compound & space group & case & theory & remark & DOS near EF (about ±0.4 eV) [states/eV per atom] \\
\hline
W2B & I4/mcm & under -2% of biaxial strain in the (001) plane & PBEsol & - & 0.537 \\
ScBAs2 & Cm, monoclinic & neutral v_As (site 3 of 6), cell size N_atoms = 36 & PBE & - & 0.344 \\
SnPtSe4 & P-3m1 & - & r²SCAN & - & 0.168 \\
Pt2Si3 & P6_3/mmc, hexagonal & neutral H_i, cell size N_atoms = 30 & PBEsol & - & 0.260 \\
Bi3Se4 & R-3m, rhombohedral & S_Se (6-fold site), doped with 6.25% sulfur & r²SCAN+D4 & doubtful & 0.323 \\
Si2CGe & P3m1 & neutral Cu interstitial, 32-atom cell & PBE & - & 0.165 \\
HfTaO4 & P4/mmm, tetragonal & - & PBE & doubtful & 0.555 \\
TaNb6C7 & R-3m, rhombohedral & - & optB88-vdW & - & 0.372 \\